Simulation summary

Crystal	Symmetry	Case	Functional	Remark	ΔE‡(NH3* dissociation, RPBE) [eV]	RPBE transition-state energy for NH3 dissociation [eV]
TiMnNi4Cu3Al5	R3m, #160	(11-20) surface	RPBE	on (11−20), N next to Ti, H to Ni and Ti	0.92	-0.1